Computed values

Ca-Sm-Be compound CaSm<sub>3</sub>Be in Pm-3m, no. 221 by r2SCAN (remark: 4f moments left out) -> net spin moment 0.2 μB per atom
NpZrC<sub>2</sub> (neptunium zirconium carbide) in P4/nmm, no. 129 by r2SCAN -> average volume per atom 15 A^3/atom
CeNi<sub>2</sub>Ge<sub>2</sub> (cerium nickel germanide) in I4/mmm, no. 139 by r2SCAN -> heat of formation -0.7 eV/atom
Cs<sub>2</sub>NiFeO<sub>4</sub> (cesium nickel iron oxide) in C2, no. 5 by r2SCAN+U -> ρ 5.10 g/cm3, signed distance to the hull of all other phases (positive above) 36 meV/atom
AgPdCrF<sub>6</sub> (silver palladium chromium fluoride) in F-43m, no. 216 by r2SCAN+U -> ρ 4.79 g/cm3, signed distance to the hull of all other phases (positive above) 70 meV/atom
rock-salt lead selenide in Fm-3m, no. 225 by r2SCAN+rVV10 -> modulus of rigidity (G) 31 GPa, modulus of elasticity in tension 77 GPa [experiment: shear modulus 25.4 GPa, Young's modulus 66.9 GPa (clausthalite)]
Mg2MnH7 in Cmcm by PBE -> ρ 2.50 g/cm3, signed distance to the hull of all other phases (positive above) -8 meV/atom, cohesion energy 2.47 eV/atom
AsCr<sub>2</sub>O<sub>6</sub> in P4<sub>2</sub>/mnm, no. 136 by PBE -> ρ 5.24 g/cm3, signed distance to the hull of all other phases (positive above) 20 meV/atom, cohesion energy 4.96 eV/atom, total DOS at the Fermi energy 0.18 per eV per atom
Rb2MgZnBr6 in P4/m by PBEsol -> heat of formation -1.4 eV/atom
HO<sub>2</sub>SrV in P4/mmm, no. 123 by r2SCAN fit to orders, Monte Carlo -> antiferromagnetic ordering temperature T_N by total-energy mapping 427 K [experiment: Néel temperature 378 K]
LiFeSiO4 in I-4 by r2SCAN+rVV10 -> average volume per atom 12 A^3/atom
VTcBr2Cl4 in C2 by HSE06 -> E<sub>g</sub>^HSE06 1.49 eV